monoclinic AgAl₆ (C2/m, no. 12) was studied in PET-OMAD-S (machine-learned potential), where its volume equals 16.2 A^3/atom.